Computed values

When a hexagonal CrSb (0001)/rhombohedral Sb2Te3 (0001) junction is calculated with r2SCAN+rVV10, the minimum distance across the interface d_min is 2.86 Å and the interface dipole Δ is -1.08 eV. When a CdI2-type PdTe2 (0001)/orthorhombic Pd3S (001) junction is calculated with r2SCAN+rVV10, the minimum distance across the interface d_min is 2.57 Å and the ΔΦ (PdTe2 relative to Pd3S) is 0.52 eV. When a CuAu-type NbIr (100)/cubic BP (110) junction is calculated with r2SCAN+rVV10, the minimum distance across the interface d_min is 2.01 Å and the interface dipole Δ is -0.88 eV. We ran r2SCAN+rVV10 on a NaCl-type ThP (100)/rhombohedral GeTe (11-20) junction and found that its minimum distance across the interface d_min is 2.44 Å and its interface dipole Δ is -1.46 eV. We ran r2SCAN+rVV10 on a B2 YbIn (110)/rhombohedral LaAlO3 (11-20) junction and found that its minimum distance across the interface d_min is 2.36 Å and its interface dipole Δ is 0.79 eV. We ran r2SCAN+rVV10 on a cubic ScPt (110)/orthorhombic Ag2SiO3 (010) junction and found that its minimum distance across the interface d_min is 2.08 Å and its interface dipole Δ is -1.27 eV. When an α-Tl (0001)/orthorhombic Te2SO7 (110) junction is calculated with r2SCAN+rVV10, the minimum distance across the interface d_min is 2.47 Å and the interface dipole Δ is -1.83 eV. When an antifluorite Ir2P (110)/tetragonal CuBSe2 (101) junction is calculated with r2SCAN+rVV10, the minimum distance across the interface d_min is 2.27 Å and the interface dipole Δ is 0.71 eV. When a tetragonal TiAlN2 (001) [rock salt (100)]/tetragonal ThOTe (001) junction is calculated with r2SCAN+rVV10, the minimum distance across the interface d_min is 2.92 Å and the interface dipole Δ is -2.84 eV. When Pmmn Cu3Ge(100) on R3m InSe(0001) is calculated with r2SCAN+rVV10, the minimum distance across the interface d_min is 2.57 Å and the interface dipole Δ is 0.37 eV. We ran r2SCAN+rVV10 on a hexagonal Hf (0001)/cubic SrTiO3 (100) junction and found that its minimum distance across the interface d_min is 2.14 Å and its interface dipole Δ is 0.65 eV. When an orthorhombic CoB (210)/rhombohedral BiI3 (01-12) junction is calculated with r2SCAN+rVV10, the minimum distance across the interface d_min is 2.52 Å and the interface dipole Δ is 0.26 eV. When a monoclinic Ta2Se3 (10-1)/trigonal Sm2O2S (0001) junction is calculated with r2SCAN+rVV10, the minimum distance across the interface d_min is 2.10 Å and the interface dipole Δ is 1.16 eV. We ran r2SCAN+rVV10 on Pm-3m NdZn(100) on P-4m2 Si3Ge(110) [diamond structure (100)] and found that its minimum distance across the interface d_min is 2.44 Å and its interface dipole Δ is -1.41 eV. When a CaF2-type NiSi2 (111)/cubic CeO2 (111) junction is calculated with r2SCAN+rVV10, the minimum distance across the interface d_min is 1.67 Å and the interface dipole Δ is 0.24 eV. We ran r2SCAN+rVV10 on a hexagonal Ti2InN (0001)/orthorhombic Sr2Sn (001) junction and found that its minimum distance across the interface d_min is 2.84 Å and its interface dipole Δ is 2.17 eV. We ran r2SCAN+rVV10 on a cubic C (110)/rhombohedral double perovskite Ba2BiSbO6 (10-14) junction and found that its minimum distance across the interface d_min is 1.37 Å. We ran r2SCAN+rVV10 on a hexagonal Zr (0001)/orthorhombic LaGaO3 (110) junction and found that its minimum distance across the interface d_min is 2.06 Å and its interface dipole Δ is 1.56 eV. When a tetragonal NbPd3 (001)/defect chalcopyrite ZnAl2Se4 (100) junction is calculated with r2SCAN+rVV10, the minimum distance across the interface d_min is 2.45 Å and the interface dipole Δ is -0.68 eV. When a B2 SmRh (100)/orthorhombic TiP2S6 (110) junction is calculated with r2SCAN+rVV10, the minimum distance across the interface d_min is 2.38 Å and the interface dipole Δ is -1.84 eV. We ran r2SCAN+rVV10 on a hexagonal Ru (0001)/tetragonal SrO2 (001) junction and found that its minimum distance across the interface d_min is 1.95 Å and its interface dipole Δ is -0.04 eV. When a face-centered cubic Rh (111)/cubic K2PtCl6 (111) junction is calculated with r2SCAN+rVV10, the minimum distance across the interface d_min is 2.41 Å and the interface dipole Δ is 0.40 eV. When a cubic CoSi2 (110)/tetragonal CuAlS2 (110) junction is calculated with r2SCAN+rVV10, the minimum distance across the interface d_min is 2.26 Å and the interface dipole Δ is -0.01 eV. When a face-centered cubic Pt (100)/tetragonal KN3 (112) junction is calculated with r2SCAN+rVV10, the minimum distance across the interface d_min is 2.10 Å and the interface dipole Δ is 2.85 eV.